r2SCAN+rVV10 gives Y2SnTe4 (C2/m) a hole mass (at 31° from [101]) of 0.54 m_e, a hole mass (at 12° from [10−1]) of 0.58 m_e and a hole mass (along b) of 0.81 m_e.
r2SCAN predicts that PbCuF4 (I4/mcm) has a hole mass (in the ab plane) of 2.2 m_e and a hole mass (along c) of 2.6 m_e.
r2SCAN gives Sc4ZrNi (P4/mmm) an electrons per atom (filled shells, Sc 3d) of 1.8, a band centre from the Fermi level (filled shells, Sc 3d) of -1.29 eV, an electrons per atom (filled shells, Zr 4d) of 3.3, a band centre from the Fermi level (filled shells, Zr 4d) of -1.12 eV, an electrons per atom (filled shells, Ni 3d) of 8.9 and a band centre from the Fermi level (filled shells, Ni 3d) of -2.23 eV.
r2SCAN with spin–orbit coupling gives Mn7SiO12 (I41/acd) a magnetic anisotropy constant of -0.34 MJ/m³, a magnetic anisotropy energy of -0.064 meV per magnetic atom and a spin magnetisation of 1.61 T.